GGA-PBE predicts that Sn$_{3}$Ge$_{4}$C (space group P3m1, #156) (-0.75% (10-10) biaxial strain) has a lattice constant c of 13.57 Å, a density of 5.562 g/cm³, a mean distance to the nearest neighbour of 2.406 Å, a shortest distance from Ge to its first shell of neighbours of 2.032 Å, a longest distance from Ge to its first shell of neighbours of 2.678 Å and a strain normal to the (10-10) plane of 0.448 %. GGA-PBEsol predicts that TaSi$_{3}$C$_{4}$ (space group Pm, #6) (remark: doubtful) has a lattice constant c of 7.454 Å. GGA-PBEsol predicts that Fe$_{2}$CsSiAs (space group I4mm, #107) (AFM, alternating (001) planes) (remark: doubtful) has a lattice constant c of 15.49 Å. Experiment gives unstrained ZnS (21R, R3m) a = 3.82, c = 65.52 Å. Experiment gives unstrained ZnS (phase not stated) a density of 4.09 g/cm³ (Irtran 2). GGA-PBE gives 24R-zinc(II) sulfide (+3% (11-20) biaxial strain) a lattice constant c of 77.78 Å, a density of 3.856 g/cm³, a mean distance to the nearest neighbour of 2.377 Å, a shortest distance from S to its first shell of neighbours of 2.376 Å, a longest distance from S to its first shell of neighbours of 2.411 Å and a strain normal to the (11-20) plane of -2.044 %.